cubic Laves phase ZrCo2 by HSE12 -> N(E) within ~0.2 eV of E_F 0.585 states/eV per atom
MgPbSnSe3 (P3m1) by DFT-r2SCAN -> average electron effective mass 0.26 m₀
HgCl2 (mercury dichloride) (Pnma), (100) plane strained biaxially by +1.5% by evGW0@r²SCAN -> calculated direct gap E_g,dir 5.874 eV [experimental value: unstrained HgCl2 (Pnma): band gap 4.4 eV]
Fe7Ni (Cmmm) by PET-OMat-S (machine-learned potential) -> VRH shear modulus G 62.63 GPa, VRH Young's modulus 163.5 GPa, Voigt-Reuss-Hill Poisson ratio ν_VRH 0.305, longitudinal sound speed in the polycrystalline material 5.223 km/s, shear sound speed (polycrystalline) 2.767 km/s, Θ_D (elastic) 409.0 K
Cu6BiSn (P-6m2) by SevenNet-l3i5 (machine-learned potential) -> lowest ω_opt(Γ) (< 0 if imaginary) 46.18 cm⁻¹
ZnFe2Se4 (C2/m) by vdW-DF2 -> total magnetic moment per atom 0.36 μ_B/atom
TiRu2Si (Fm-3m), +1% [110] uniaxial strain, lateral dimensions fixed by DFT-r2SCAN (remark: doubtful: the gap is so narrow that the bands may be crossed or inverted) -> calculated direct gap E_g,dir 0.616 eV
thortveitite-type indium pyrosilicate, +0.8% uniaxial strain parallel to [001] by DFT-PBEsol -> average electron effective mass 0.35 m₀
Fe2PtNi9 (P4/mmm) by MACE-MPA-0 (machine-learned potential) -> elastic constant C44 128.1 GPa, Voigt-Reuss-Hill Poisson ratio ν_VRH 0.301, longitudinal sound speed in the polycrystalline material 5.842 km/s, shear sound speed (polycrystalline) 3.117 km/s, Θ_D (elastic) 458.8 K
TaVP2O10 (P4mm), P = 4 GPa by N12 -> volume 11.1 Å³ per atom
W2Mo4AlGa (P-1), ordered, space group P-1 by r²SCAN+SOC -> calculated E_gap 0.00 eV
ZrPt5Co2 (I4/mmm) by EAM (force field) -> compression modulus 201 GPa